Simulation summary

| Compound | Symmetry | Case | Theory | Remark | Ionization potential [eV] |
|---|---|---|---|---|---|
| Ga4AlP4Sb | Cm | (010) facet, 5.9 Å film | r2SCAN | - | 5.48 |
| Ag2HgGeSe4 | I-42m | (100) facet, 5.9 Å film | vdW-DF-C09 | - | 5.45 |
| Ca3SiO4Br2 | P-1 | (110) surface, 8.8 Å film | HSE06 | - | 6.83 |
| In3GaN2As2 | Cm | (010) facet, 9.6 Å film | r2SCAN | - | 5.08 |
| SnZnSeTe | P63mc | sheet, 2 layers | sX-LDA | doubtful | 6.44 |
| Rb2RhCo2S4 | Fmmm | (110) facet, 4.9 Å film | HSE06 | - | 3.43 |
| Na2CrF4 | P2_1/c | (010) facet, 18.7 Å film | r2SCAN | - | 2.76 |
| MgZn2Te3 | I-4m2 | (100) facet, 8.7 Å film | HISS | - | 6.22 |
| Pb2CdSeTe2 | Imm2 | (010) facet, 12.4 Å film | PBEsol | - | 4.33 |
| SrCrMn2F8 | Cmmm | (010) facet, 11.1 Å film | HISS | not the ground state | 6.42 |
| LiAlP2S6 | C2/c | sheet, 1 layer | r2SCAN+D3(BJ) | - | 6.78 |
| PbSnSe2 | - | neutral selenium antisite on the lead site in a sheet, 36-atom cell | HSE06 | doubtful | 6.08 |
| YInV2O8 | I-4m2 | (100) facet, 10.5 Å film | HSE06 | - | 8.39 |
| Pt3PdSe8 | R-3m | two-dimensional (2D) nanosheet, 1 layer | r2SCAN+D3(BJ)-ATM | - | 5.87 |
| GaSBr | Pmn2_1 | two-dimensional (2D) nanosheet, 3 layers | HSE06+D3 | - | 7.46 |
| MgBe2P2 | P-3m1 | (11-20) facet, 7.3 Å film | WC | - | 5.16 |